Simulation summary

## layered hexagonal AlN doped with 8.33 cat% Y, held flat, epitaxially strained to the (0001) plane of the wurtzite phase at +2% biaxial strain, single Al44Y4N48 SQS
DFT-r2SCAN results
remark: not checked against measurements
energy relative to the wurtzite film: 277.2 meV per formula unit

## GaN:Zn,Si (16.7 and 16.7 cat%, respectively), layered hexagonal structure with the layers fixed flat, epitaxially strained to the (0001) plane of the wurtzite phase at -2% biaxial strain, single Ga32Zn8Si8N48 SQS
DFT (LDA) results
remark: not checked against measurements
energy relative to the wurtzite film: 637.2 meV per formula unit

## AlN:Mg,Ti (16.7 and 16.7 cat%, respectively), layered hexagonal structure with the layers fixed flat, epitaxially strained to the (0001) plane of the wurtzite phase at +3% biaxial strain, single Al32Mg8Ti8N48 SQS
DFT-PBEsol results
remark: not checked against measurements
energy relative to the wurtzite film: 44.2 meV per formula unit

## GaN:Zn,Ti (8.33 and 8.33 cat%, respectively), layered hexagonal structure with the layers fixed flat, epitaxially strained to the (0001) plane of the wurtzite phase at +2% biaxial strain, single Ga40Zn4Ti4N48 SQS
DFT-r2SCAN results
remark: not checked against measurements
energy relative to the wurtzite film: 374.1 meV per formula unit